1. a free-standing (100) film of 6 cation layers cut from antipolar orthorhombic (Pbca) HfO2, indexed on a 10.0 × 5.2 × 5.0 Å cell, at -1.5% biaxial strain, bare: LDA on r2SCAN+rVV10 geometries (remark: not checked against measurements; it may have no barrier to the lower form; only metastable) surface energy per unit area (mean of both faces, relative to the equally strained crystal) 2.35 J/m², excess energy over the strain-free bulk monoclinic polymorph (P21/c) 653.9 meV per cation, magnitude of the vacuum-level step across the film 0.35 eV